{"compound": "Ca2MgTaO6", "space_group": "P21/c", "method": "r²SCAN", "absolute value of the nuclear quadrupole coupling constant of magnesium [MHz]": 1.56, "highest-frequency Mg NQR line [MHz]": 0.423, "EFG tensor eigenvalue V_zz for Ta [×10²¹ V/m²]": -3.95, "electric field gradient asymmetry η at the tantalum nucleus": 0.64, "absolute value of the nuclear quadrupole coupling constant of tantalum [MHz]": 303, "highest-frequency Ta NQR line [MHz]": 62.1}
{"compound": "MnHf3Se6", "space_group": "R-3, No. 148", "method": "r²SCAN", "maximum spin moment within an atomic sphere [Bohr magnetons]": 4.13}